r2SCAN+U gives MnAlW2O8 in No. 2 a volume of 10.7 Å³/atom.